Simulation summary

Q: What does r2SCAN give for trigonal LaF3?
A: The heat of formation is -4.49 eV atom⁻¹.
Experiment gives it a formation enthalpy of -1699.5 kJ/mol (298 K).

Task: estimate the r2SCAN result for NiMg3Si2 (Pmn21).
Answer: heat of formation -0.18 eV atom⁻¹

Task: estimate the r2SCAN result for Ca2Li2O3 (R-3m).
Answer: heat of formation -2.68 eV atom⁻¹

Task: estimate the r2SCAN+rVV10 result for PbSn2S6 (P-31m).
Answer: heat of formation -0.37 eV atom⁻¹

Q: What does PBE give for Au3La2SrSi3 (P-6m2)?
A: The heat of formation is -0.80 eV atom⁻¹.

Q: What does r2SCAN give for ThBa2O4 (Pbam)?
A: The heat of formation is -3.40 eV atom⁻¹.

Q: What does r2SCAN give for Ca3Be2As2S2 (R-3m)?
A: The heat of formation is -1.51 eV atom⁻¹.

Task: estimate the PBE result for ThBi2 (P4/nmm).
Answer: heat of formation -0.54 eV atom⁻¹

Q: What does r2SCAN give for perovskite ZrCaS3 (Pnma)?
A: The heat of formation is -2.04 eV atom⁻¹.

Q: What does r2SCAN give for C15 Rh2La (Fd-3m)?
A: The heat of formation is -0.73 eV atom⁻¹.

Q: What does r2SCAN+rVV10 give for Ga4Pt4K (I4/m)?
A: The heat of formation is -0.53 eV atom⁻¹.

Q: What does r2SCAN give for alpha-GaPO4 (P3121)?
A: The heat of formation is -2.31 eV atom⁻¹.
In experiments on it, the formation enthalpy is -1413 kJ/mol (trigonal).

Q: What does PBE give for PdLaSi2 (Cmcm)?
A: The heat of formation is -0.86 eV atom⁻¹.

Q: What does r2SCAN give for TaO5P (Cc)?
A: The heat of formation is -2.79 eV atom⁻¹.

Q: What does rev-vdW-DF2 give for TiCaBr6 (R3)?
A: The heat of formation is -1.51 eV atom⁻¹.

Task: estimate the r2SCAN+rVV10 result for In2Rh2Nb3 (I4/mmm).
Answer: heat of formation -0.20 eV atom⁻¹